Computed values

Compound & Case & Functional & Einstein wavenumber ν̃_E in the stiffest direction with the remaining atoms held fixed [1/cm] & Einstein wavenumber along the intermediate principal axis (all other atoms fixed) [1/cm] & Lowest principal Einstein frequency of the atom with the rest of the lattice held fixed [1/cm] \\
\hline
monoclinic HfO$_2$ & pair made of an interstitial hydrogen atom and tantalum incorporated on the hafnium sublattice, charge -1, C1 symmetry, atom: the defect's H, with 1 Ta, 3 O and 1 Hf as neighbours & r²SCAN & 1761 & 1273 & 941 \\
diamond (C) & pair made of an interstitial hydrogen atom and a substitutional sulfur impurity, charge -1, Cs symmetry, atom: the defect's H, with 1 S as neighbours & r²SCAN & 3082 & 1972 & 1658 \\